Simulation summary

Within r2SCAN+rVV10//rev-vdW-DF2, the decomposition of adsorbed AlCp(N(CH3)2)2 to adsorbed AlCp(N(CH3)2) and adsorbed N(CH3)2 on the Al/Co-terminated (110) surface of CoAl (remark: this method puts whole depositions too far uphill; the program warned about an electronic state; the slab's lower magnetic state isn't used) is found to have a reaction energy for separately adsorbed reactants and products of -0.07 eV.